Calculated properties

Task: estimate the mBEEF result for NbAu2Ag in P4/mmm.
Answer: ΔE_f -0.17 eV per atom

Task: estimate the r²SCAN+D3(BJ)-ATM result for La4O9Y2 in #164.
Answer: ΔE_f -3.74 eV per atom

Task: estimate the rSCAN result for WMoGa in I4mm.
Answer: ΔE_f 0.01 eV per atom

Task: estimate the HSE06 result for Ag3ZnIn2 in P4/mmm.
Answer: ΔE_f -0.02 eV per atom

Task: estimate the r2SCAN result for Au4CsP2Rb in #119.
Answer: ΔE_f -0.49 eV per atom

Q: What does r2SCAN give for PdPtZr2 in #38?
A: The ΔE_f is -0.96 eV per atom.

Task: estimate the r2SCAN result for AuNbTi2 in #123.
Answer: ΔE_f -0.28 eV per atom

Task: estimate the r2SCAN result for orthorhombic cesium lead bromide in #62.
Answer: ΔE_f -1.62 eV per atom

Task: estimate the HSE06 result for cubic Pt3Zr (remark: doubtful: it includes the strain energy of another functional's geometry).
Answer: ΔE_f -1.22 eV per atom
Experimentally, Pt3Zr (P63/mmc) has a formation enthalpy of -552 kJ/mol (298 K).

Q: What does optPBE-vdW give for LiO3Ru in #11?
A: The ΔE_f is -1.46 eV per atom.

Task: estimate the PBEsol result for AgAlSr2 in #38.
Answer: ΔE_f -0.19 eV per atom

Q: What does HSE06 give for O4RbTaTl2 in #8?
A: The ΔE_f is -1.85 eV per atom.

Task: estimate the optB88-vdW result for Ba3FGaO4 in #140 (remark: doubtful: it includes the strain energy of another functional's geometry).
Answer: ΔE_f -3.02 eV per atom

Task: estimate the optB88-vdW result for AlNiRuTi in #216.
Answer: ΔE_f -0.68 eV per atom

Q: What does PBEsol give for BNi6Sn2 in #225?
A: The ΔE_f is -0.28 eV per atom.

Q: What does LDA give for I6SnSr2 in #12?
A: The ΔE_f is -1.81 eV per atom.